First-principles data

Ta-Ag-Pd-Cu compound Ta₄Ag₇PdCu₄ (space group I4mm)
functional: MACE-MPA-0 (machine-learned potential)
bulk modulus K: 123 GPa

PbCdSn₂S₄ (lead cadmium tin sulfide) (space group C2/m)
functional: PET-MAD-S 1.6 (machine-learned potential)
bulk modulus K: 41 GPa

Cd3Hg2SeTe4 (space group R3m)
functional: Stillinger-Weber (force field)
bulk modulus K: 44 GPa

CaPb2SnS4 (space group P2/m)
functional: PBEsol
bulk modulus K: 60 GPa

Y-Pd-In compound Y₅Pd₄In (space group P4/mmm)
functional: MACE-MPA-0 (machine-learned potential)
bulk modulus K: 73 GPa

BeCu₂Cl₄ (beryllium copper chloride) (space group I4̄2m)
functional: r2SCAN
bulk modulus K: 33 GPa

Ag2Te3S (space group Cc)
functional: PBEsol
remark: doubtful
bulk modulus K: 54 GPa

Cd₃HgMg₄S₂Se₆ (space group Cm)
functional: PET-OMAD-S (machine-learned potential)
bulk modulus K: 50 GPa

MgCuAs (space group P3m1)
functional: PBEsol
bulk modulus K: 63 GPa

CuAg₃Si₂S₂Se₄ (space group P1)
functional: PET-OMAD-S (machine-learned potential)
bulk modulus K: 56 GPa

Cd₂Sn₂PAs₃ (space group C2)
functional: PBEsol
bulk modulus K: 57 GPa

AgSbS (space group Pnma)
functional: PET-MAD-S 1.6 (machine-learned potential)
bulk modulus K: 43 GPa

Na₂BiInSe₄ (sodium bismuth indium selenide) (space group P2/m)
functional: PET-OMat-S (machine-learned potential)
bulk modulus K: 35 GPa

Hf₄BiAsP₂ (space group P6̄m2)
functional: MACE-MPA-0 (machine-learned potential)
bulk modulus K: 130 GPa

PbCdSn2Se4 (space group Pmmm)
functional: r2SCAN
bulk modulus K: 56 GPa

Fe3Co3NiPt (space group C2/m)
functional: EAM (force field)
bulk modulus K: 166 GPa

MgLaPd₂Ge₂ (magnesium lanthanum palladium germanide) (space group P3̄m1)
functional: PBEsol
bulk modulus K: 102 GPa

V₂CdCl₆ (vanadium cadmium chloride) (space group C2/m)
functional: rVV10
remark: not the ground state
bulk modulus K: 27 GPa

Cs3InBr4 (space group I4/mmm)
functional: PET-OMAD-S (machine-learned potential)
bulk modulus K: 15 GPa

Rh-Co-Ni-Al compound RhCo₂NiAl₄ (space group R3̄m)
functional: PBEsol
bulk modulus K: 188 GPa

Ba4SeTe3 (space group Cmmm)
functional: PBEsol+D3(BJ)
bulk modulus K: 37 GPa

V4MoRh5 (space group P4/mmm)
functional: PBEsol
bulk modulus K: 266 GPa

CaMgF₄ (calcium magnesium fluoride) (space group I4₁md)
functional: r2SCAN
bulk modulus K: 83 GPa

Co-Ni compound CoNi₃ (space group R3̄m)
functional: PBEsol
bulk modulus K: 234 GPa